At the HSE06+D3 level, VMoO5 (P4/n) shows a formation energy per atom of -2.15 eV per atom.
According to DFT-r2SCAN, HfGeO<sub>4</sub> (I4<sub>1</sub>/a) has a formation energy per atom of -2.84 eV per atom.
At the DFT-r2SCAN level, Cs<sub>2</sub>KPd<sub>3</sub>Tl<sub>4</sub> (R3m) shows a formation energy per atom of -0.17 eV per atom.
At the DFT-r2SCAN level, CaZnFe<sub>2</sub>O<sub>6</sub> (R3) shows a net spin moment of 0.00 Bohr magnetons per atom.
According to r²SCAN+U+rVV10, Cs2CrCl4F2 (C2/m) has a formation energy per atom of -2.11 eV per atom.
According to r²SCAN+rVV10, Rb5I4Br (P-6m2) has an energy above the convex hull of competing phases of 29 meV/atom and an energy of cohesion of 2.88 eV per atom.
According to DFT-PBE, NiSn (P6/mmm) has a theoretical density of 8.35 g/cc, an energy above the convex hull of competing phases of 34 meV/atom, an energy of cohesion of 4.17 eV per atom and a total DOS at the Fermi energy of 0.68 per eV per atom.
At the DFT-PBEsol level, La2Cr2C3 (C2/m) shows a theoretical density of 6.74 g/cc and a total DOS at the Fermi energy of 0.64 per eV per atom.